First-principles data

formula	symmetry	functional	formation energy referenced to the R3m phases of Sr₂RuGa and Ca₂RuGa [meV per atom]
monoclinic GaRuCaSr	Pm, #6	PET-OMAD-S (machine-learned potential)	-1.808